| compound | theory | remark | result |
|---|---|---|---|
| SiBr$_3$N(CH$_3$)$_2$ bound to the silicon-terminated (10-11) face of hexagonal-phase MoSi$_2$ | rev-vdW-DF2 | - | ZPE change on adsorption 0.02 eV; net Bader charge of the adsorbate -0.02 e; adsorbate-induced work function change, one adsorbate per 1.07 nm² -0.17 eV; highest adsorbate normal-mode frequency (harmonic approximation) 3028 1/cm |
| POF3 adsorbed on Rh(111) | rev-vdW-DF2 | some starts fell apart, so it may be short-lived | ZPE change on adsorption -0.02 eV; net Bader charge of the adsorbate -0.61 e; adsorbate-induced work function change, one adsorbate per 1.01 nm² 0.63 eV; highest adsorbate normal-mode frequency (harmonic approximation) 838 1/cm |
| Al/Ni-terminated NiAl(110) with adsorbed SiO | rev-vdW-DF2 | - | ZPE change on adsorption 0.04 eV; net Bader charge of the adsorbate -0.58 e; adsorbate-induced work function change, one adsorbate per 0.94 nm² 0.11 eV; highest adsorbate normal-mode frequency (harmonic approximation) 826 1/cm |
| SiF$_3$I adsorbate on CoSi$_2$(111), Si-terminated | rev-vdW-DF2 | - | ZPE change on adsorption 0.02 eV; net Bader charge of the adsorbate -0.03 e; adsorbate-induced work function change, one adsorbate per 1.12 nm² -0.01 eV; highest adsorbate normal-mode frequency (harmonic approximation) 944 1/cm |
| NO adsorbed on Mo(110) | rev-vdW-DF2 | - | ZPE change on adsorption 0.03 eV; net Bader charge of the adsorbate -1.42 e; adsorbate-induced work function change, one adsorbate per 1.12 nm² 0.13 eV; highest adsorbate normal-mode frequency (harmonic approximation) 640 1/cm |
| Ni/Si-terminated NiSi(111) with adsorbed SiH$_2$F$_2$ | rev-vdW-DF2 | - | ZPE change on adsorption 0.01 eV; net Bader charge of the adsorbate -0.05 e; adsorbate-induced work function change, one adsorbate per 1.16 nm² 0.16 eV; highest adsorbate normal-mode frequency (harmonic approximation) 2223 1/cm |
| AlCl3 adsorbed on Al-terminated Al3Ti(110) | rev-vdW-DF2 | - | ZPE change on adsorption 0 eV; net Bader charge of the adsorbate -1.22 e; adsorbate-induced work function change, one adsorbate per 1.4 nm² 0.57 eV; highest adsorbate normal-mode frequency (harmonic approximation) 444 1/cm |
| AlI adsorbed on Al-terminated θ-CuAl2(001) | rev-vdW-DF2 | - | ZPE change on adsorption 0.03 eV; net Bader charge of the adsorbate -0.30 e; adsorbate-induced work function change, one adsorbate per 1.46 nm² 0.24 eV; highest adsorbate normal-mode frequency (harmonic approximation) 249 1/cm |
| CH3 adsorbed on Si/Ti-terminated C54-TiSi2(131) (axes a < b < c) | rev-vdW-DF2 | - | ZPE change on adsorption 0.15 eV; net Bader charge of the adsorbate -0.68 e; adsorbate-induced work function change, one adsorbate per 1.11 nm² -0.20 eV; highest adsorbate normal-mode frequency (harmonic approximation) 3024 1/cm |
| Al/Rh-terminated RhAl(110) with adsorbed HF | rev-vdW-DF2 | - | ZPE change on adsorption 0.02 eV; net Bader charge of the adsorbate -0.11 e; adsorbate-induced work function change, one adsorbate per 1.01 nm² 0.62 eV; highest adsorbate normal-mode frequency (harmonic approximation) 3462 1/cm |
| Al/Ir-terminated IrAl(110) with adsorbed AlH(CH$_3$)Cl | rev-vdW-DF2 | a bond is so stretched that an adsorbate may be little more than its pieces | ZPE change on adsorption 0.04 eV; net Bader charge of the adsorbate 0.38 e; adsorbate-induced work function change, one adsorbate per 1.02 nm² -0.03 eV; highest adsorbate normal-mode frequency (harmonic approximation) 3009 1/cm |
| (CH$_3$)$_3$CNH$_2$ adsorbate on Mo$_3$Si(110), Si-terminated | rev-vdW-DF2 | - | ZPE change on adsorption 0.07 eV; net Bader charge of the adsorbate 0.05 e; adsorbate-induced work function change, one adsorbate per 1.35 nm² -0.77 eV; highest adsorbate normal-mode frequency (harmonic approximation) 3372 1/cm |